GGA-PBEsol gives TiCu<sub>2</sub> (P6<sub>3</sub>/mmc) a transverse speed of sound in a polycrystal of 2.835 km/s and an elastic Debye temperature of 400.9 K. SevenNet-0 (machine-learned potential) predicts that Sr<sub>4</sub>Li<sub>4</sub>Cu<sub>3</sub>AgO<sub>8</sub> (Pm) has a transverse speed of sound in a polycrystal of 2.018 km/s and an elastic Debye temperature of 275.1 K. GGA-PBEsol predicts that ZnGa<sub>2</sub>SeTe<sub>3</sub> (P1) has a transverse speed of sound in a polycrystal of 1.975 km/s and an elastic Debye temperature of 214.6 K. MACE-MPA-0 (machine-learned potential) gives FeCu<sub>4</sub>Se<sub>2</sub>S<sub>2</sub> (Fmm2) a transverse speed of sound in a polycrystal of 2.381 km/s and an elastic Debye temperature of 299.8 K. GGA-PBEsol predicts that Ti<sub>4</sub>NbGa<sub>3</sub> (I4/mcm) has a transverse speed of sound in a polycrystal of 3.288 km/s and an elastic Debye temperature of 433.6 K. MACE-MPA-0 (machine-learned potential) predicts that HfNi<sub>5</sub>RuZn (Amm2) has a transverse speed of sound in a polycrystal of 2.325 km/s and an elastic Debye temperature of 332.9 K. GGA-PBEsol gives TaCrP (P-62m) a transverse speed of sound in a polycrystal of 3.319 km/s and an elastic Debye temperature of 469.5 K. EAM (force field) gives CuAgAl<sub>12</sub> (C2/m) a transverse speed of sound in a polycrystal of 2.904 km/s and an elastic Debye temperature of 382.9 K. MACE-MPA-0 (machine-learned potential) predicts that Al<sub>3</sub>GaBi<sub>4</sub>S<sub>8</sub> (P-1) has a transverse speed of sound in a polycrystal of 2.110 km/s and an elastic Debye temperature of 249.6 K. PET-MAD-S 1.6 (machine-learned potential) gives Cu<sub>2</sub>Al<sub>2</sub>S<sub>2</sub>TeSe (Pm) a transverse speed of sound in a polycrystal of 2.505 km/s and an elastic Debye temperature of 301.4 K. MACE-MPA-0 (machine-learned potential) predicts that Lu<sub>5</sub>ScZn<sub>5</sub>Si (Cmm2) has a transverse speed of sound in a polycrystal of 1.934 km/s and an elastic Debye temperature of 234.7 K. GGA-PBEsol predicts that MoCu<sub>4</sub>Ni<sub>3</sub> (Pmm2) has a transverse speed of sound in a polycrystal of 2.652 km/s and an elastic Debye temperature of 392.7 K. SevenNet-0 (machine-learned potential) gives IrRh<sub>5</sub>Sn<sub>8</sub> (P-1) a transverse speed of sound in a polycrystal of 1.772 km/s and an elastic Debye temperature of 218.1 K. MACE-MPA-0 (machine-learned potential) gives MgGa₂SeSTe₂ (P1, no. 1) a transverse speed of sound in a polycrystal of 1.967 km/s and an elastic Debye temperature of 212.2 K. rigid-ion Morse (force field) predicts that Mg<sub>2</sub>Zn<sub>2</sub>SiGeO<sub>8</sub> (Cm) has a transverse speed of sound in a polycrystal of 2.434 km/s and an elastic Debye temperature of 361.5 K. PET-OMat-S (machine-learned potential) predicts that Ag<sub>4</sub>Te<sub>3</sub>SeS<sub>2</sub> (Cm) has a transverse speed of sound in a polycrystal of 1.130 km/s and an elastic Debye temperature of 127.3 K. MACE-MPA-0 (machine-learned potential) predicts that CsNa2TaSe3S (Cm) has a transverse speed of sound in a polycrystal of 1.430 km/s and an elastic Debye temperature of 147.4 K. PET-OMat-S (machine-learned potential) gives Y2Zr2BiSb (Cmcm) a transverse speed of sound in a polycrystal of 2.247 km/s and an elastic Debye temperature of 251.8 K. SevenNet-0 (machine-learned potential) predicts that BaSrAgCuO<sub>4</sub> (Pmmm) has a transverse speed of sound in a polycrystal of 2.409 km/s and an elastic Debye temperature of 321.1 K. PET-OMat-S (machine-learned potential) predicts that Cd<sub>5</sub>STe<sub>3</sub>Se (Pm) has a transverse speed of sound in a polycrystal of 1.624 km/s and an elastic Debye temperature of 169.4 K. r²SCAN predicts that Sc<sub>3</sub>PdGaSn (I4/mmm) has a transverse speed of sound in a polycrystal of 2.322 km/s and an elastic Debye temperature of 286.3 K. GGA-PBEsol gives Zr<sub>6</sub>N<sub>6</sub>Te<sub>2</sub>S (P-31m) a transverse speed of sound in a polycrystal of 3.410 km/s and an elastic Debye temperature of 452.0 K. PET-OMat-S (machine-learned potential) gives ScPdCuNi<sub>3</sub> (R3m) a transverse speed of sound in a polycrystal of 2.934 km/s and an elastic Debye temperature of 413.8 K. GGA-PBEsol gives Fe5Co4Ni (P4/m) a transverse speed of sound in a polycrystal of 2.944 km/s and an elastic Debye temperature of 442.9 K. PET-MAD-S 1.6 (machine-learned potential) predicts that Cd₆SSeTe₈Zn₄ (No. 1) has a transverse speed of sound in a polycrystal of 1.763 km/s and an elastic Debye temperature of 187.9 K. MACE-MPA-0 (machine-learned potential) gives Y<sub>8</sub>O<sub>5</sub>N (C222) a transverse speed of sound in a polycrystal of 3.256 km/s and an elastic Debye temperature of 422.5 K. PET-MAD-S 1.6 (machine-learned potential) predicts that LaYNi<sub>2</sub>O<sub>5</sub> (Pm) has a transverse speed of sound in a polycrystal of 2.953 km/s and an elastic Debye temperature of 426.8 K. PET-OMat-S (machine-learned potential) gives NbV<sub>7</sub>B<sub>8</sub> (C2) a transverse speed of sound in a polycrystal of 6.068 km/s and an elastic Debye temperature of 940.6 K. MACE-MPA-0 (machine-learned potential) predicts that NaLiMgZrSe4 (P2/m) has a transverse speed of sound in a polycrystal of 2.346 km/s and an elastic Debye temperature of 275.6 K. PET-MAD-S 1.6 (machine-learned potential) gives ordered Ba<sub>0.875</sub>Ca<sub>0.125</sub>Pb<sub>2</sub> (Pm) a transverse speed of sound in a polycrystal of 1.220 km/s and an elastic Debye temperature of 121.0 K. PET-MAD-S 1.6 (machine-learned potential) gives Ti<sub>2</sub>BiSb (P2<sub>1</sub>) a transverse speed of sound in a polycrystal of 2.294 km/s and an elastic Debye temperature of 276.9 K. PET-OMat-S (machine-learned potential) gives Ag4CuNi4 (C2/m) a transverse speed of sound in a polycrystal of 1.907 km/s and an elastic Debye temperature of 265.9 K.